Calculations on the surface reaction CHCHO* + O* ⟶ CCHO* + OH* on the Mo(321) slab with RPBE//rev-vdW-DF2 yield a barrier height from the separately adsorbed reactants of 1.29 eV.
With optB88-vdW//rev-vdW-DF2, we obtain for the reaction dmpd* + O* → CH3C(CH)CHC(CH2)CH3* + OH* on Ru(10-15) (dmpd: 2,4-dimethylpentadienyl) (remark: the same calculation in rev-vdW-DF2 missed its lab check) a barrier height from the separately adsorbed reactants of 1.93 eV.